First-principles data

At the PET-OMat-S (machine-learned potential) level, the (11-20) surface of trigonal intermetallic WMoCr in P3m1 (t_film = 4.3 Å) shows a surface energy of 2.82 J/m².

At the PET-OMat-S (machine-learned potential) level, the (100) surface of Pd5Zn2Al in I4/mmm (10.0 Å film) shows a surface energy of 1.32 J/m².